{"compound": "LaZn9Ga3", "space_group": "C2/m", "method": "r2SCAN meta-GGA", "ε_2^inter(0.5 eV)": 111, "ε_2^inter(0.75 eV)": 68, "ε_2^inter(1 eV)": 65, "ε_2^inter(1.25 eV)": 57, "ε_2^inter(1.5 eV)": 53, "ε_2^inter(2 eV)": 36}